First-principles data

r2SCAN meta-GGA gives Zr8C3N2 (space group R-3m) an energy of formation of -1.15 eV per atom.
r2SCAN meta-GGA gives Nb3CoSe6 (space group P6_322) an energy of formation of -0.93 eV per atom.
r2SCAN meta-GGA gives LiKSi2O5 (space group P2_1) an energy of formation of -2.80 eV per atom.
r2SCAN meta-GGA gives Ho2Ti2O7 (space group Fd-3m) an energy of formation of -3.67 eV per atom.